DFT results

1. rhombohedral CaInCl3 in R3m, rhombohedral: DFT (PBEsol) (remark: doubtful) direction-averaged hole mass mh (harmonic mean) 2.272 m_0
2. K2PdF3Cl in Amm2: LMBJ (remark: doubtful) direction-averaged hole mass mh (harmonic mean) 2.912 m_0
3. AuAgS4 in P2/c: DFT (PBEsol) mean atomic volume 20 A^3/atom
4. tetragonal Nb7Sn in I4/mmm, tetragonal, (110) biaxial strain, ε∥ = +2.4%, ε⊥ = 0: DFT (r2SCAN) calculated bandgap energy 0.0 eV